First-principles data

Crystal & Case & Functional & Remark & Result \\
\hline
Ga$_{2}$O$_{3}$ in the amorphous phase & defect-free & r²SCAN ΔSCF & such values missed their lab check; a learned potential made the glass & change in the mean binding-energy difference O 1s less Ga 2p (relative to crystalline β-Ga2O3, mean over 8 quenched samples) -0.09 eV; change in the mean binding-energy difference O 1s less Ga 2p (relative to crystalline β-Ga2O3, lowest of 8 quenched samples) -0.12 eV; change in the mean binding-energy difference O 1s less Ga 2p (relative to crystalline β-Ga2O3, highest of 8 quenched samples) -0.05 eV; scatter (1σ) of the change in the mean binding-energy difference O 1s less Ga 2p (over 8 quenched samples) 0.03 eV \\
a-InGaZnO$_{4}$ (cooling rate 3 K/ps) & defect-free & r²SCAN ΔSCF & such values missed their lab check; a learned potential made the glass & change in the mean binding-energy difference O 1s less Ga 2p (relative to crystalline β-Ga2O3, mean over 8 quenched samples) -0.25 eV; change in the mean binding-energy difference O 1s less Ga 2p (relative to crystalline β-Ga2O3, lowest of 8 quenched samples) -0.30 eV; change in the mean binding-energy difference O 1s less Ga 2p (relative to crystalline β-Ga2O3, highest of 8 quenched samples) -0.17 eV; scatter (1σ) of the change in the mean binding-energy difference O 1s less Ga 2p (over 8 quenched samples) 0.04 eV; change in the mean binding-energy difference O 1s less In 3d (relative to crystalline In2O3, mean over 8 quenched samples) 0.14 eV; change in the mean binding-energy difference O 1s less In 3d (relative to crystalline In2O3, lowest of 8 quenched samples) 0.00 eV \\